crystal & system & method & remark & initial-state O 1s binding-energy shift (relative to its element's mean in the defect-free film) [eV] & initial-state O 1s binding-energy shift (relative to the same atom without the defect) [eV] \\
\hline
amorphous InGaZnO4 with a low mass density of 4.75 g cm⁻³ & O atom (bonded to 1 In, 1 Ga and 1 Zn; 3.30 Å from the defect) at interstitial H (charge -1; as a hydroxyl; nearest metals Ga at 2.4 Å, Zn at 2.6 Å, In at 2.6 Å, Ga at 3.0 Å and Ga at 3.1 Å) & r2SCAN & not checked against measurements; a learned potential made the glass; metals trap two of the electrons, and in HSE06 such forms are almost never as stable as charge +1; includes a lasting rearrangement of the glass; without the cell's charged background, about 0.2 eV higher per unit of positive charge; with the core hole its sign may differ & -0.33 & -0.50 \\